Crystal	Symmetry	Theory	Remark	Result
K2NdP5O15	Cc	r²SCAN	signs depend on the cell's orientation	r33^ion 0.69 pm/V; r13^ion -0.46 pm/V; r62^ion 0.51 pm/V; r23^ion 0.37 pm/V; r11^ion -0.26 pm/V; r51^ion -0.19 pm/V
calcium bismuth niobium oxide (Ca2BiNbO6)	Cmc21	r²SCAN	signs depend on the cell's orientation	r23^ion 1.72 pm/V; r13^ion 1.26 pm/V; r33^ion -0.83 pm/V; r42^ion 0.57 pm/V; r51^ion -0.07 pm/V
PtGaTaO6	P42nm	r²SCAN	signs depend on the cell's orientation	r33^ion 1.72 pm/V; r13^ion 0.02 pm/V; r51^ion -0.06 pm/V
gallium phosphide (GaP)	-	r²SCAN	signs depend on the cell's orientation	r41^ion 0.52 pm/V
Ga3AsSe3	Cm	r²SCAN and r²SCAN+rVV10	signs depend on the cell's orientation	r42^ion 0.11 pm/V; r23^ion 0.09 pm/V; r31^ion -0.01 pm/V; r11^ion 0.52 pm/V; r53^ion -0.11 pm/V; r21^ion 0.19 pm/V
copper beryllium gallium telluride (CuBe2GaTe4)	I-42m	r²SCAN and r²SCAN+rVV10	signs depend on the cell's orientation	r63^ion -0.08 pm/V; r41^ion 0.02 pm/V
silver magnesium indium selenide (AgMg2InSe4)	I-42m	r²SCAN and r²SCAN+rVV10	signs depend on the cell's orientation	r63^ion 0.89 pm/V; r41^ion 0.43 pm/V
Ca(OH)Cl	P63mc	r²SCAN	signs depend on the cell's orientation	r33^ion -2.55 pm/V; r51^ion -0.12 pm/V; r13^ion 0.22 pm/V
thallium niobium selenide (Tl3NbSe4)	I-43m	r²SCAN and r²SCAN+rVV10	signs depend on the cell's orientation	r41^ion 0.04 pm/V
La3CuGeSe7	P63	r²SCAN and r²SCAN+rVV10	signs depend on the cell's orientation	r51^ion 0.01 pm/V; r13^ion -0.12 pm/V; r33^ion 0.70 pm/V; r41^ion -0.16 pm/V
BaAg2SnS4	I222	r²SCAN	signs depend on the cell's orientation	r41^ion 4.13 pm/V; r52^ion 3.34 pm/V; r63^ion 1.71 pm/V
hafnium tin oxide (HfSnO4)	I-4m2	r²SCAN	signs depend on the cell's orientation	r51^ion 2.22 pm/V; r13^ion 1.29 pm/V
yttrium niobium rhodium antimonide (YNbRh2Sb2)	Pmn21	r²SCAN	signs depend on the cell's orientation	r23^ion -0.83 pm/V; r42^ion -0.82 pm/V; r33^ion -0.03 pm/V; r13^ion 1.02 pm/V; r51^ion 0.95 pm/V
Ag2SiTe2Se	Cmc21	r²SCAN and r²SCAN+rVV10	signs depend on the cell's orientation	r51^ion 1.49 pm/V; r13^ion 0.67 pm/V; r23^ion 1.10 pm/V; r42^ion 0.92 pm/V; r33^ion -1.03 pm/V
magnesium zinc sulfide (Mg3ZnS4)	P-43m	r²SCAN	signs depend on the cell's orientation	r41^ion 0.34 pm/V
indium aluminum sulfide (InAlS3)	Cmc21	r²SCAN and r²SCAN+rVV10	signs depend on the cell's orientation	r23^ion -1.99 pm/V; r13^ion -0.50 pm/V; r42^ion 0.00 pm/V; r33^ion -0.30 pm/V; r51^ion 0.74 pm/V